RPBE//rev-vdW-DF2 run on Ru(10-11) with an adsorbed Me-amd layer, 0.93 nm² cell, Me-amd: N,N'-dimethylacetamidinate (remark: not checked against measurements; a forced packing, past saturation) finished: average formation energy per adsorbate at a coverage of 4.3 nm⁻², relative to gas-phase CH4, NH3 and H2 = 6.54 eV
rev-vdW-DF2 run on layer of nitrogen atoms adsorbed on the silicon-terminated (021) face of ZrSi2 (indexed with c < a < b), 0.92 nm² cell (remark: not checked against measurements; the surface itself rearranges; at best metastable in rev-vdW-DF2; lies above a mixture of thinner and denser layers in rev-vdW-DF2) finished: average formation energy per adsorbate at a coverage of 15.3 nm⁻², relative to gas-phase N2 = -0.98 eV
rev-vdW-DF2 run on CN adlayer on the Si-terminated TaSi2 (10-12) facet, 1.53 nm² cell (remark: not checked against measurements; the surface itself rearranges; lies above a mixture of thinner and denser layers in rev-vdW-DF2) finished: average formation energy per adsorbate at a coverage of 7.9 nm⁻², relative to gas-phase CH4, NH3 and H2 = 2.38 eV
r2SCAN+rVV10//rev-vdW-DF2 run on adlayer of TiCp on Si-terminated C49-TiSi2(021) (axes a < c < b), 1.9 nm² cell (remark: not checked against measurements; may be too high, as it was run without spin) finished: adlayer formation energy per adsorbate at 0.5/nm², with bulk Ti, gaseous CH4 and gaseous H2 as reference states = 3.35 eV, adlayer formation energy per adsorbate at 1.1/nm², with bulk Ti, gaseous CH4 and gaseous H2 as reference states = 3.37 eV, adlayer formation energy per adsorbate at 1.6/nm², with bulk Ti, gaseous CH4 and gaseous H2 as reference states = 3.38 eV, adlayer formation energy per adsorbate at 2.1/nm², with bulk Ti, gaseous CH4 and gaseous H2 as reference states = 3.52 eV, adlayer formation energy per adsorbate at 2.6/nm², with bulk Ti, gaseous CH4 and gaseous H2 as reference states = 3.71 eV, adlayer formation energy per adsorbate at 3.2/nm², with bulk Ti, gaseous CH4 and gaseous H2 as reference states = 3.87 eV
RPBE//rev-vdW-DF2 run on F-covered Mo(111) surface (atomic F adlayer), 1.2 nm² cell (remark: the surface itself rearranges; at best metastable in rev-vdW-DF2; may be far too high, as forms that rebuild the surface were set aside) finished: average formation energy per adsorbate at a coverage of 21.6 nm⁻², relative to gas-phase F2 = -2.90 eV
optB88-vdW//rev-vdW-DF2 run on (CH3)3CN adlayer on the Si-terminated Mo5Si3 (110) facet, 1.01 nm² cell (remark: not checked against measurements; the surface itself rearranges; a forced packing, past saturation) finished: average formation energy per adsorbate at a coverage of 5.0 nm⁻², relative to gas-phase CH4, NH3 and H2 = 2.91 eV
rev-vdW-DF2 run on layer of adsorbed NH on N-terminated ε-TaN(10-11), 1.12 nm² cell (remark: not checked against measurements; the surface itself rearranges; lies above a mixture of thinner and denser layers in rev-vdW-DF2) finished: mean energy of formation per adsorbate from NH3(g) and H2(g) at 10.7 per nm² = -0.03 eV
rev-vdW-DF2 run on SiCl overlayer on δ-Ni2Si(100) with Ni termination (Miller indices for b < a < c), 1.05 nm² cell (remark: not checked against measurements) finished: average formation energy per adsorbate at a coverage of 1.0 nm⁻², relative to gas-phase SiH4, HCl and H2 = -1.75 eV, average formation energy per adsorbate at a coverage of 5.7 nm⁻², relative to gas-phase SiH4, HCl and H2 = -1.93 eV, average formation energy per adsorbate at a coverage of 7.6 nm⁻², relative to gas-phase SiH4, HCl and H2 = -1.95 eV, average formation energy per adsorbate at a coverage of 8.6 nm⁻², relative to gas-phase SiH4, HCl and H2 = -1.79 eV, average formation energy per adsorbate at a coverage of 9.6 nm⁻², relative to gas-phase SiH4, HCl and H2 = -1.66 eV, average formation energy per adsorbate at a coverage of 10.5 nm⁻², relative to gas-phase SiH4, HCl and H2 = -1.48 eV